formula, system, theory, remark, result
fragmentation of surface-bound Al(N(CH3)2)F2 into AlF2 and N(CH3)2 adsorbates on the aluminum-terminated (100) facet of NiAl, -, optB88-vdW//rev-vdW-DF2, this method puts whole depositions too far uphill, reaction energy (each species adsorbed separately) 0.33 eV
CHCCHCHC* → CCHCHC* + CH* on Al-terminated Ni2Al3(10-11), -, RPBE//rev-vdW-DF2, not checked against measurements, reaction energy (each species adsorbed separately) -0.60 eV
"elementary step CHCOH* → CCOH* + H* on the Al/Cu-terminated η2-CuAl(001) surface, with cell axes ordered b < c < a", -, RPBE//rev-vdW-DF2, not checked against measurements, reaction energy (each species adsorbed separately) 0.85 eV
dissociation of adsorbed HCOOH to adsorbed HCO and OH on the Rh(211) surface with CO preadsorbed at a coverage of 9.4 nm⁻², cell cross-section 1.07 nm^2, rev-vdW-DF2, not checked against measurements, reaction energy (each species adsorbed separately) 0.46 eV
reaction (Cp)* → cyclo[CCHCHCHCH]* + H* on Al-terminated D023-ZrAl3(110), -, optB88-vdW//rev-vdW-DF2, not checked against measurements, reaction energy (each species adsorbed separately) 0.25 eV
the reaction Co(tmeda)(C2H5)Cl* + H* → Co(tmeda)Cl* + C2H6* on Co(0001), tmeda: tetramethylethylenediamine, optB88-vdW//rev-vdW-DF2, this method puts whole depositions too far uphill; a pose with a barely broken bond is lower, reaction energy (each species adsorbed separately) -0.96 eV
reaction cyclo[C(CHCH2)CHCHCHCH]* → cyclo[C(CCH2)CHCHCHCH]* + H* on Ni-terminated δ-Ni2Si(100) (axes b < a < c) precovered with 15.3 Si per nm², cell cross-section 1.05 nm^2, rev-vdW-DF2, not checked against measurements; the surface itself rearranges, reaction energy (each species adsorbed separately) 0.32 eV
reaction Ru(C2H5)Cp(CO)2* → Ru(C2H5)Cp(CO)* + CO* on Ru(10-11), -, rev-vdW-DF2, this method puts whole depositions too far uphill; a bond is so stretched that an adsorbate may be little more than its pieces, reaction energy (each species adsorbed separately) -1.21 eV
reaction Si3H8* → SiH3SiHSiH3* + H* on Si-terminated tetragonal MoSi2(112) precovered with 3.6 (Cp) per nm², cell cross-section 1.65 nm^2, optB88-vdW//rev-vdW-DF2, "not checked against measurements; the layer rearranges into a higher form than its reference, and a lower one may exist; the search may have missed a lower arrangement of the layer", reaction energy (each species adsorbed separately) 0.34 eV
reaction Co(cyclo[CCHCHCHCH])(CO)2* → Co(CO)2* + cyclo[CCHCHCHCH]* on Co/Si-terminated CoSi2(110), -, rev-vdW-DF2, this method puts whole depositions too far uphill, reaction energy (each species adsorbed separately) 0.25 eV
fluorinated bixbyite In2O3(111) with 3.4 F/nm², "ligand transfer F* + HCOOH → HCOO* + HF, which hands HCOO to a top In atom (originally bonded to 3 O and 3 F), 1.78 nm^2 surface supercell", r²SCAN+rVV10, not checked against measurements; the ligand ends on another atom, reaction energy (from the separated reactants to the separated products) -0.56 eV
"(001)-(2×1) surface of Ge, clean away from the reaction site", "reaction SnH3* → SnH2* + H* (decomposition of an adsorbed fragment; the group's H moves to a surface Ge atom that is bonded to its site, and its Sn atom bonds to a surface Ge atom that is bonded to its site) at neighbouring atoms of two dimers in one row (Ge-SnH3 and Ge-H), periodic surface cell, 2.56 nm²", RPBE//r²SCAN+rVV10, "not checked against measurements; a state with two lone dangling bonds may have a lower, spin-polarized form", reaction energy 0.15 eV
dissociation of adsorbed CH3CCHCCH to adsorbed CH2CCHCCH and H on Sc/Si-terminated ScSi(010) (unit cell with c < a < b), -, r²SCAN+rVV10//rev-vdW-DF2, not checked against measurements, reaction energy (each species adsorbed separately) 0.13 eV
bond-breaking step HCOOH* → CHOH* + oxygen adatom on molybdenum (110) with a preadsorbed PF3 density of 3.6 nm⁻², cell cross-section 1.12 nm^2, r²SCAN+rVV10//rev-vdW-DF2, not checked against measurements, reaction energy (each species adsorbed separately) -1.13 eV
CH2CH(CH2)O* dissociation to CH2CHCH2* + O* at the (100) surface of iridium, -, r²SCAN+rVV10//rev-vdW-DF2, not checked against measurements, reaction energy (each species adsorbed separately) -0.22 eV
Si3H8* scission to SiH3SiHSiH3* + H* on Si-terminated IrSi (011) (axis convention b < a < c) precovered by 7.6 Si nm⁻², cell cross-section 1.57 nm^2, RPBE//rev-vdW-DF2, not checked against measurements, reaction energy (each species adsorbed separately) -1.01 eV